Simulation summary

mBJ run on O3-ScNaO₂, neutral V(Sc), supercell size: 28 atoms finished: net μ_spin per cell = 3 Bohr magnetons, maximum site-projected spin moment = 0.506 Bohr magnetons